Computed values

crystal & space group & case & theory & remark & result & experiment \\
\hline
GeSb$_2$Te$_4$ & R-3m & - & DFT (LDA) & doubtful: it includes the strain energy of another functional's geometry & formation enthalpy -0.01 eV per atom & formation enthalpy -79.14 kJ/mol, or -0.1172 eV/atom (layered tetradymite-like, 298 K, silver-saturated, extrapolated from 455-505 K, EMF of galvanic cells) \\
intermetallic Fe$_2$IrPd & P4/mmm & - & DFT-PBE & doubtful: the average over energy may be far from the value at the Fermi level itself, and can even change the other way & average DOS within approximately ±0.4 eV of the Fermi level 0.814 states/eV per atom & - \\
ordered Sn$_{0.125}$Si$_{0.375}$Ge$_{0.5}$ & P-4m2 & - & SCAN & doubtful: it includes the strain energy of another functional's geometry & formation enthalpy 0.07 eV per atom & - \\
potassium sodium gold arsenide (K$_3$Na$_3$Au$_6$As$_4$) & Cm & - & PET-OMat-S (machine-learned potential) & - & isotropic shear modulus μ (Hill approximation) 5.70 GPa; isotropic Young's modulus in the Voigt–Reuss–Hill (VRH) scheme 15.76 GPa; Voigt-Reuss-Hill Poisson ratio ν$_{VRH}$ 0.383; speed of sound (longitudinal, polycrystalline) 2.150 km/s; polycrystalline transverse sound velocity 0.938 km/s; Debye temperature from elastic constants 105.5 K & - \\
hafnium tungsten oxide (HfWO$_5$) & Pmc2$_1$ & - & PBE+U & - & computed electronic band gap 0.91 eV & - \\
ordered Sc$_{0.5}$In$_{0.5}$N & R-3m & +1.5% uniaxial strain along [0001], other dimensions held & DFT-PBEsol & - & average high-frequency dielectric constant 9.482 & - \\
In2SbBr & - & sheet & hybrid DFT (HSE06) & - & computed E$_g$ (direct) 1.871 eV & - \\
Ba2TiVO6 & P4/mmm & - & rSCAN & - & average DOS within approximately ±0.2 eV of the Fermi level 0.209 states/eV per atom; spin polarization around the Fermi energy 99.96 %; largest on-site spin moment 0.985 Bohr magnetons & - \\
PtCo3Ge2Si2 & Pm & -2% uniaxial strain along [001] & DFT-PBEsol & - & average DOS within approximately ±0.2 eV of the Fermi level 0.489 states/eV per atom; E$_{strain}$ 3.134 meV per atom; stress along the uniaxial loading direction (positive for tension) -3.473 GPa & - \\
Ga$_3$Al$_3$P$_5$Sb & P3m1 & - & hybrid DFT (HSE06) & - & computed electronic band gap 0.45 eV & - \\
LuScN2 & C2/m & - & PET-OMAD-S (machine-learned potential) & - & volume per atom 11.9 Å³ per atom & - \\
Sr2ZrSnO6 & I4/m & -2% biaxial strain in the (110) plane & DFT-PBE & - & volume per atom 13.8 Å³ per atom & - \\